First-principles data

When the gas-phase ligand exchange Cu(P(CH3)3)(acac) + AlCl3 → Cu(P(CH3)3)Cl + Al(acac)Cl2 (acac: acetylacetonate) is calculated with r2SCAN-D4//ωB97X-D3(BJ) (remark: not checked against measurements), the ΔH of reaction at 298 K is -176.6 kJ/mol. We ran r2SCAN+rVV10//rev-vdW-DF2 on *N2H4 → *NH2NH + *H on Ir(211) predosed with fluorine to 12.8 atoms nm⁻² (lateral cell area: 1.09 nm²) (remark: the same calculation in rev-vdW-DF2 missed its lab check on clean surfaces' barriers) and found that its reverse reaction barrier with respect to separately adsorbed products is 0.68 eV and its ΔEa,app (covered − clean), with gas-phase reference states is -0.22 eV. We ran optB88-vdW//rev-vdW-DF2 on SiH3SiH2 adsorbed on Mo(321) with an Br precoverage of 6.3 nm⁻² (lateral cell area: 1.11 nm²) (remark: the same calculation in rev-vdW-DF2 missed its lab check on clean surfaces; the layer rearranges into a higher form than its reference, and a lower one may exist; an adsorbate has partly split; an adsorbed state may be short-lived) and found that its change in adsorption energy relative to the clean surface (positive = weaker binding) is 1.85 eV. We ran ωB97M-V/SMD//B3LYP-D4 on Sc–O bond cleavage in ScCl2(H2O)-OSc(OH)2(H2O) (a cluster model of Sc2O3) by H3PO4 in aqueous solution (3 extra explicit H2O, [etchant] = 1 M, incoming ligand coordinates to the metal first) (remark: this method missed its lab check; includes the metal's uptake of water; the metal may hold too few waters; forms with a further bridge, which can be much lower, were left out) and found that its electronic energy ΔE of the product complex referenced to the free reactants is -225.8 kJ/mol. We ran ωB97X-D3(BJ) on the gas-phase abstraction W((CH3)3CN)2(N(CH3)2)2 + CH3 → W(CH3C(CH2)(CH3)N)((CH3)3CN)(N(CH3)2)2 + CH4 and found that its 298 K reaction entropy at 1 bar is 8.1 J/(mol K) and its reaction zero-point energy change ΔE_ZPE is 1.0 kJ/mol. When bond scission in adsorbed SiI2N(CH3)2 yielding SiIN(CH3)2* + I* on the Si/Ti-terminated (131) plane of the C54 polymorph of TiSi2 (Miller indices for a < b < c) is calculated with harmonic transition-state theory on optB88-vdW//rev-vdW-DF2 (remark: the same calculation in rev-vdW-DF2 missed its lab check on barriers; a bond is so stretched that an adsorbate may be little more than its pieces; no saddle was found on the path), the base-10 logarithm of the per-site reverse rate constant in s⁻¹ at 300 °C and unit coverages is 1.7. When a supported Au_5 cluster on 1L PtSe2 (1T polytype) (unreacted adsorbed state) is calculated with DFT (PBEsol) (remark: the same calculation in r2SCAN+rVV10 missed its lab check; the flat form isn't level), the total energy difference, heaped or upright configuration minus flat-lying configuration is 0.03 eV. When a Pca2_1 HfO2 (001) slab in vacuum (3 cation layers) (polar axis [001], no adsorbates) is calculated with r2SCAN+rVV10 (remark: not checked against measurements; includes the effect of the field from its faces' net charge; it may have no barrier to the lower form; only metastable), the ΔE above the lowest-energy configuration found for the same film is 459 meV per cation. We ran HSE06 on r2SCAN geometries on a Ga atom (bonded to 4 O; 2.55 Å from the defect) at interstitial H (charge -1; as H on metal; nearest metals Ga at 1.5 Å, Ga at 2.6 Å, Zn at 2.9 Å, Zn at 3.0 Å and Ga at 3.1 Å) in amorphous gallium-zinc oxide (1:2 Ga:Zn) (remark: such values missed their lab check; a learned potential made the glass; usually not the lowest form at this charge; includes a lasting rearrangement of the glass) and found that its ⁷¹Ga NMR quadrupolar coupling parameter C_Q is 8.6 MHz. We ran DFT (PBEsol) on the band of the Si-H stretch of SiH bonded to three Si (2 modes per cell) beside the reacting site before the step Ge2H6(g) → GeH3* + GeH3* (at two bonded surface atoms (bare Ge and bare Ge)) on Si(110) covered with hydrogen except at the reacting site (A_cell = 1.3 nm²) and found that its d_avg of the bonds involved in the stretching mode is 1.510 Å. When the surface reaction CoCl2(ads) → CoCl(ads) + Cl(ads) on Al/Co-terminated CoAl(110) initially covered with CH3CH(CH2)CH3 at 3.3 per nm² (lateral cell area: 0.91 nm²) is calculated with optB88-vdW//rev-vdW-DF2 (remark: this method puts whole depositions too far uphill), the ΔEr (each adsorbed species calculated separately) is -1.02 eV. We ran DFT (r2SCAN) on a Zn atom (bonded to 4 O; 3.48 Å from the defect) at an O vacancy holding one H (charge -1; as H on metal; the missing O was bonded to 1 Ga and 2 Zn; nearest metals Zn at 1.6 Å, Ga at 1.7 Å, Zn at 2.1 Å, Zn at 3.2 Å and Ga at 3.3 Å) in amorphous In-Ga-Zn oxide (In:Ga:Zn = 1:1:2) (remark: not checked against measurements; a learned potential made the glass; it may ionize in a larger cell; metals trap two of the electrons, and in HSE06 such forms are almost never as stable as charge +1; without the cell's charged background, about 0.2 eV higher per unit of positive charge; with the core hole its sign may differ) and found that its Zn 1s XPS binding energy shift (initial-state approximation) referenced to the mean of all Zn sites in the defect-free film is -0.20 eV and its initial-state contribution to the Zn 1s binding energy shift, referenced to the same atom with no defect present is 0.03 eV. We ran rev-vdW-DF2//r2SCAN+rVV10 on SiH2(NHtBu)2 adsorbed on hydroxylated rutile SnO2(110), with 4.7 terminal OH and 4.7 bridging OH per nm² (adsorbed without dissociation, 0.58/nm²) (remark: not checked against measurements; depends on the slab's thickness; at best metastable, as a reacted form is lower in r2SCAN+rVV10) and found that its adsorption energy E_ads (negative = exothermic) is -0.80 eV. We ran hybrid DFT (HSE06) on a substitutional W impurity (WGe) in Ge (germanium) (at the measured lattice, charge -1, spin 1/2, about D2d symmetry) and found that its integrated spin density summed over all Ge sites is 0.12 electrons and its integrated spin density summed over all W sites is 0.88 electrons. We ran r2SCAN on HSE06 geometries on the Ti–Si complex (TiSi–SiN) in β-trisilicon tetranitride (charge +3, spin 1, on the N site with 3 Si at a mean 1.74 Å, about Cs symmetry, nucleus: Si with 4 N at 1.72 to 1.80 Å, 3.67 Å from the atom with the most spin, mean of 2 alike) and found that its Voronoi spin population of the atom is 0.002 electrons. We ran r2SCAN+rVV10//rev-vdW-DF2 on adsorbed AlI3 → adsorbed AlI2 + adsorbed I on Al/Sc-terminated Al3Sc(111) bearing 2.5 Me-amd ligands per nm² (2.03 nm² cell, Me-amd: N,N'-dimethylacetamidinate) (remark: the same calculation in rev-vdW-DF2 missed its lab check on clean surfaces' barriers) and found that its TS energy vs. gas-phase reactant is -2.00 eV. We ran RPBE on Si dangling bond with two Si and one O back bonds near the Si(001)/HfO2 interface (0.4 Å into the Si from interface 1, the upper (001) face of Si against HfO2, total charge 0, reaction: Si-H → bare Si + H in a nearby bond) (remark: one path at one site in one model; the same calculation in HSE06 missed its lab check) and found that its Ea,fwd is 2.58 eV. When a single Cu adatom on Al(111) with W in a quarter of its top layer is calculated with r2SCAN+rVV10 (remark: the adatom is metastable, as it's lower once it enters or rearranges the surface; the added element's arrangement is assumed), the adatom–W bond length (shortest) at the most stable site is 2.44 Å, the adatom height at the lowest-energy site, relative to the outermost atom of the clean surface is 1.65 Å and the magnitude of the adatom's Hirshfeld magnetic moment (spin only) at the lowest-energy site is 0.00 μ_B. We ran hybrid DFT (HSE06) on F on O's site next to W on Hf's site in HfZrO4 (Pc) (polar orthorhombic phase, Hf and Zr in alternate (001) planes, charge 0, spin 3/2, on the O site with 2 Hf and 1 Zr at a mean 2.11 Å, about C1 symmetry, nucleus: Hf with 7 O at 2.04 to 2.23 Å, 3.33 Å from the atom with the most spin) (remark: hardly checked against measurements for such a metal; the isotropic part lacks core polarization) and found that its isotropic hyperfine coupling constant of ¹⁷⁷Hf is 5.29 MHz and its ¹⁷⁷Hf anisotropic hyperfine parameter b (A∥ = a + 2b) is 0.23 MHz. We ran optB86b-vdW on r2SCAN geometries on an interstitial Nb atom (Nb_i) in Ni3Si (trinickel silicide) (Pm-3m, no. 221) (remark: not checked against measurements; a lower, disordered structure isn't counted; it pushes an atom of Ni off its site) and found that its E_sol(Nb) vs. bulk Nb is 3.79 eV. We ran r2SCAN+rVV10 on a top Y atom (originally bonded to 5 O) carrying 3 Cl and 2 THF (the surface has 3 H on its O atoms) on Y2O3 (bixbyite), (111) surface, no adsorbates (A = 1.94 nm² per surface cell) (remark: a state may be metastable) and found that its Bader net atomic charge (NAC) of Y is 2.23 e, its combined Bader charge of the ligands is -2.44 e, its outward displacement of the Y atom is 1.01 Å, its shortest Y–surface bond length is 2.17 Å and its number of surface bonds retained by the Y atom is 3. When a Ga atom (bonded to 5 O at 1.86 to 2.04 Å) (the lower in coupling of 2 such) in amorphous In-Ga-Zn oxide (In:Ga:Zn = 1:4:1) (defect-free, quenched sample 4) is calculated with DFT (r2SCAN) (remark: such values missed their lab check; a learned potential made the glass), the ⁷¹Ga NMR quadrupolar coupling parameter C_Q is -20.2 MHz and the quadrupolar asymmetry parameter ηQ is 0.15. When a Br atom (bonded to H, and to Zr of the surface) of intact adsorbed HBr on clean m-ZrO2(-111) (adsorbed at a surface density of 0.75 × 10¹⁴ per cm²) is calculated with r2SCAN ΔSCF on r2SCAN+rVV10 geometries (remark: not checked against measurements; at best metastable, as a reacted form is lower), the Br 3d5/2 XPS chemical shift referenced to the Br atom bonded to H in the free HBr molecule is -0.60 eV, the initial-state contribution to the Br 3d5/2 core-level shift relative to Br bonded to H in gas-phase HBr is 0.96 eV and the final-state relaxation contribution to the Br 3d5/2 chemical shift from bromine bonded to hydrogen in the free HBr molecule is -1.56 eV. We ran DFT (r2SCAN) on Pd at the Al position (PdAl) in TiAlN2 (I41/amd, no. 141) (alloy with an ordered atomic arrangement) (remark: not checked against measurements) and found that its dissolution energy of Pd with elemental bulk Pd and Al as reference states is 4.72 eV.